First-principles data

| Formula | Space group | System | Theory | Remark | Rigid separation energy (at a rigid opening of 0.25 Å) [J/m²] | Rigid separation energy (at a rigid opening of 0.45 Å) [J/m²] | Rigid separation energy (at a rigid opening of 0.65 Å) [J/m²] | Rigid separation energy (at a rigid opening of 0.9 Å) [J/m²] | Rigid separation energy (at a rigid opening of 1.4 Å) [J/m²] | Rigid separation energy (at a rigid opening of 2.2 Å) [J/m²] |
|---|---|---|---|---|---|---|---|---|---|---|
| Mo | Im-3m | cleavage fracture along a (100) sheet of H_i defects, 2.52 H per nm² or 1 per 4 primitive cells of the plane, neutral cell, cut between atomic planes 1.58 Å apart | r2SCAN | r2SCAN probably overstates the clean faces' magnetism | 0.398 | 1.071 | 1.852 | 2.830 | 4.445 | 5.883 |